DFT results

Calculations on C(N) (5-fold site) in Ca2NbN3 [Cmc2_1] (dopant: C, 16.7%) with HSE06 yield a calculated maximum bandgap in the neighbourhood of the Fermi energy of 1.502 eV, a calculated electronic gap between occupied and empty levels of 1.297 eV, a total magnetization of the cell of 1 μ_B and a maximum atom-resolved spin moment of 0.475 μ_B.

With SG4, we obtain for Hf(Sc) in BaScO3 [Pm-3m] (substitution level 1/8) a density of states within about 0.4 eV of the Fermi energy of 0.924 states/eV per atom.

Calculations on neutral Hg(Zn) (site 4 of 7) in HgZn7S8 [P3m1] (pure-element reservoirs, 48-atom supercell) with mBEEF (remark: doubtful: it includes the strain energy of another functional's geometry) yield an E_form of 1.69 eV.

Calculations on TlCrO2Cl2 [Pmm2] with LDA yield a maximum atom-resolved spin moment of 3.039 μ_B.

Calculations on Mo(Zr) (8-fold site) in D88 Zr5Si3 (substitution level 1/20) with r²SCAN+SOC yield an energy of substitution of 0.55 eV.

Calculations on a neutral Cd vacancy (site 4 of 5) in Cd5Hg3Se6Te2 [P1] (32-atom cell) with HSE06 yield a calculated maximum bandgap in the neighbourhood of the Fermi energy of 0.785 eV and a calculated electronic gap between occupied and empty levels of 0.000 eV.

With r²SCAN+D3(BJ)-ATM, we obtain for CuZnAs [Cmc2_1] a density of states within about 0.4 eV of the Fermi energy of 0.069 states/eV per atom.

With MACE-MPA-0 (machine-learned potential), we obtain for neutral In(Zn) in CaZnIn [Pnma] (pure-element reservoirs, 24-atom supercell) an E_form of -0.07 eV.

Calculations on Pt(Au) (site 1 of 2) in AuIn2 [P31m] (substitution level 1/9) with PBEsol yield a density of states within about 0.4 eV of the Fermi energy of 0.415 states/eV per atom.

Calculations on Fe substituting for Rh (next to 12 Rh) in TaRh7 [Fm-3m] (1 in 28) with PET-OMat-S (machine-learned potential) yield an energy of substitution of -0.02 eV.

With r2SCAN, we obtain for Cu(Mg) in Sr2MgSO6 [Fm-3m] (substitution level 1/4) an a of 7.541 Å, an average of the 6 shortest interatomic distances from the doping site of 2.090 Å and a ΔV/V (per-atom volumes) of 0.505 %.

Calculations on neutral Vac(Ru) in LaRu2Zn2C [P4/mmm] (pure-element reservoirs, 24-atom supercell) with MS-PBEl (remark: doubtful: it includes the strain energy of another functional's geometry) yield an E_form of 2.24 eV.

With PET-OMAD-S (machine-learned potential), we obtain for Hf4ZrSnN8 [Amm2] an atomic volume of 11.9 Å^3/atom.

Calculations on the (010) surface of La3Pt2Ge4 [C2/m] (4.3 Å film) with HSE12s yield a calculated band-gap energy of 0.00 eV.

Calculations on Ti substituting for Ta in TaRhAl2 [P4/mmm] (1 in 8) with r2SCAN yield an a of 2.920 Å, a unit-cell parameter c of 6.949 Å, an average of the 12 shortest interatomic distances from the doping site of 2.869 Å and a ΔV/V (per-atom volumes) of -0.152 %.

Calculations on a thin (100)-oriented layer of HfTa2Al2 (about 11 Å thick, orientation given in the ordered crystal's axes, with magnesium in place of the outermost aluminum) with PBEsol yield a density of states within about 0.2 eV of the Fermi energy of 1.065 states/eV per atom.

With mTASK, we obtain for Ge(W) (site 2 of 2) in gamma-tungsten(VI) oxide (substitution level 1/8) a total magnetization of the cell of 2 μ_B and a maximum atom-resolved spin moment of 0.760 μ_B.

With PBEsol, we obtain for the (010) surface of FeCoPt2 [Cm] (4.0 Å film) a surface formation energy of 2.42 J/m².

Calculations on the (10-10) surface of CaCu2Al [P63/mmc] (10.9 Å film) with r²SCAN+D3(BJ)-ATM yield a surface formation energy of 1.61 J/m².

Calculations on a (001)-oriented NbW6Mo5 surface [Immm] (20.1 Å thick layer) with r²SCAN+SOC (remark: doubtful) yield a density of states within about 0.2 eV of the Fermi energy of 0.571 states/eV per atom.

Calculations on a (10-10)-oriented Zr2RuGa3 surface [P6_3/mmc] (13.5 Å thick layer) with HSE06 (remark: doubtful: it includes the strain energy of another functional's geometry) yield a surface formation energy of 1.63 J/m².

Calculations on the (10-10) surface of Zr3Ir2RhAl3 [P-62m] (18.3 Å film) with LDA yield a density of states within about 0.2 eV of the Fermi energy of 0.664 states/eV per atom.

Calculations on a (010) film of Ba3IrO6 (about 12 Å thick (on the ordered crystal's own axes)) with PBEsol (remark: not the ground state) yield a density of states within about 0.2 eV of the Fermi energy of 0.321 states/eV per atom, a spin polarization near the Fermi level of 8.96 % and a maximum atom-resolved spin moment of 1.204 μ_B.

Calculations on Mg4IrNiIn2 [P-6m2] with PBEsol yield an enthalpy of formation of -0.23 eV/atom.

With HSE06, we obtain for Al(Be) in strontium fluoroberyllate [P2_1/c] (substitution level 1/8) an a of 5.435 Å, a b-axis lattice constant of 8.248 Å, a unit-cell parameter c of 8.656 Å, an average of the 4 shortest interatomic distances from the doping site of 1.771 Å and a ΔV/V (per-atom volumes) of 2.384 %.

Calculations on a freestanding sheet of Hf3TiTe8 with HSE12 yield a calculated maximum bandgap in the neighbourhood of the Fermi energy of 0.222 eV and a calculated electronic gap between occupied and empty levels of 0.222 eV.

With r2SCAN, we obtain for a (010)-oriented VTaO4 surface [P2_1/c] (9.4 Å thick layer) a surface formation energy of 1.31 J/m².

Calculations on neutral Cu(i) in potassium calcium chloride [Cmcm] (pure-element reservoirs, 30-atom supercell) with SG4 (remark: doubtful: it includes the strain energy of another functional's geometry) yield an E_form of 3.70 eV.

With HSE06, we obtain for the (001) surface of TiNb2Si6 [C222] (6.6 Å film) a density of states within about 0.2 eV of the Fermi energy of 0.721 states/eV per atom.

With HSE06, we obtain for Pd substituting for Ge in MgGeP2 [I-42d] (1 in 10) (remark: doubtful: it includes the strain energy of another functional's geometry) an energy of substitution of 2.34 eV.

Calculations on neutral Ga(In) (site 1 of 2) in In2GaAl5N8 [Cm] (32 atoms per supercell) with TASK yield a calculated maximum bandgap in the neighbourhood of the Fermi energy of 3.261 eV and a calculated electronic gap between occupied and empty levels of 3.261 eV.

Calculations on neutral Vac(I) in a sheet of Mg2MnI6 (36 atoms per supercell) with PBEsol yield a work function of 3.67 eV.